First-principles data

crystal & case & functional & remark & base-10 logarithm of the rate constant (s⁻¹) at 1000 °C, with the adsorbed state as the initial state \\
\hline
clean Si(001)-(2×1) surface & reaction Si2H6(g) → Si2H5* + H* (dissociative adsorption) at neighbouring atoms of two dimers in one row (bare Si and bare Si), in-plane supercell area 2.36 nm² & transition-state theory on HSE06-D3(BJ)//r2SCAN+rVV10 & r2SCAN+rVV10 missed its lab check on barriers & 10.7 \\